Calculated properties

## monoclinic Pt5Pd2NiSi8 (platinum palladium nickel silicide) (space group Pm)
MACE-MPA-0 (machine-learned potential) results
bulk modulus: 171 GPa

## monoclinic ordered PtGe0.25Si0.75 (space group Pm), Ag substitutional on Pt (site 3 of 4), 1 in 16
PBEsol results
energy of substitution: 1.89 eV

## YCl (space group R-3m), sheet, 2 layers
LDA results
electron work function: 4.90 eV

## CdZnTe2 (space group P-4m2)
r2SCAN results
computed E_g: 1.23 eV